{"compound": "Sn at the (10-11)[1-210] symmetric tilt grain boundary in hcp Ru", "system": "one solute atom per 0.66 nm²", "method": "GGA-PBEsol", "remark": "only its sign in r2SCAN was checked against measurements", "Rice-Wang change in the work of separation per solute atom (negative if embrittling) (solute at its most stable site on either fracture surface) [eV]": -2.52}
{"compound": "SiOCH model surface of methylated a-SiO2 (2.8 Si-CH3/nm², 1.4 OH/nm²)", "system": "reaction CF3COOH → O2CCF3* + H* (opening one of the surface's Si-O bonds), 1.45 nm² surface unit cell", "method": "ωB97M-V//r²SCAN+rVV10", "remark": "not checked against measurements; one patch of a glass that a learned potential made; the slab may have a lower form", "reaction energy (from the separated reactants to the adsorbed products) [eV]": 0.14}